Simulation summary

1. TiCoBi (F-43m), (110) surface, 10.5 Å film: r2SCAN VBM depth below vacuum 4.27 eV
2. CsBrF6 (R-3), (11-20) surface, 4.0 Å film: PBE VBM depth below vacuum 8.09 eV
3. ZnPbCl₆, freestanding sheet: LDA VBM depth below vacuum 8.01 eV
4. Nb₂AsP (Imm2), (0 1 0) surface plane, 3.4 Å film: PBEsol VBM depth below vacuum 4.92 eV
5. In₃AlGa₂Se₆, freestanding sheet: revTPSS (remark: doubtful) VBM depth below vacuum 6.06 eV
6. thortveitite-type Cd₂As₂O₇ (C2/m), (1 1 0) surface plane, 16.4 Å film: PBEsol VBM depth below vacuum 7.26 eV
7. CrSBr, freestanding sheet: PBEsol VBM depth below vacuum 5.84 eV
8. GaBi₂SbTe₆, freestanding sheet: PW91 VBM depth below vacuum 5.14 eV